{"formula": "tetragonal Ti3Ru2Au", "sg": "No. 123", "xc": "N12", "DOS within ~0.2 eV of EF [states/eV per atom]": 0.831}